Computed values

The (11-20) facet of GaInPSb (R3m, No. 160) (6.3 Å thin film) was studied in optB88-vdW (remark: doubtful: it includes the strain energy of another functional's geometry), where its surface energy γ equals 0.5 J/m2.

The (10-10) facet of PtNiTe2 (platinum nickel telluride) (P-3m1, No. 164) (14.5 Å thin film) was studied in PBE, where its surface energy γ equals 0.4 J/m2.

Within EAM (force field), the (010) facet of intermetallic MoAg (P21/m, No. 11) (8.2 Å thin film) (remark: doubtful) is found to have a surface energy γ of 1.5 J/m2.

The (001) facet of FeB-type HfSi (5.2 Å thin film) was studied in PET-OMat-S (machine-learned potential), where its surface energy γ equals 2.2 J/m2.

The (110) surface of Fe2CoNi (P4/mmm) (6.8 Å film) was studied in PBEsol (remark: doubtful: it includes the strain energy of another functional's geometry), where its surface energy γ equals 2.8 J/m2.

Within r²SCAN, the (010) facet of intermetallic Fe3Co (Cmmm, No. 65) (4.0 Å thin film) (remark: doubtful: it includes the strain energy of another functional's geometry) is found to have a surface energy γ of 2.5 J/m2.

Within PBE, the (10-10) surface of 6H-ZnS (P63mc) (7.8 Å film) is found to have a surface energy γ of 0.7 J/m2.

The (010) facet of ordered GeS0.2Te0.8 (Cm, No. 8) (8.2 Å thin film) was studied in LDA (remark: doubtful: it includes the strain energy of another functional's geometry), where its surface energy γ equals 0.4 J/m2.